crystal; space group; system; functional; result
IrNi3CuAl5; P4mm; (110) surface plane, 6.2 Å thick film; r2SCAN meta-GGA; workfunction 4.84 eV
Pt2AuSn4; R-3m; (10-11) surface, 11.3 Å film; r2SCAN meta-GGA; electronic density of states near the Fermi level (within about 0.2 eV) 0.303 states/eV per atom